DFT results

HSE06 hybrid DFT run on Ga7AlP2As6 (space group R3m), Ge substituting for Ga (site 6 of 7), 1 in 21 (remark: doubtful: it includes the strain energy of another functional's geometry) finished: substitution energy E_sub = 1.90 eV
r2SCAN meta-GGA run on Rh3Ga4 (space group R-3m), iridium atom occupying a rhodium lattice site (14-fold site), 1 in 12 finished: substitution energy E_sub = 0.61 eV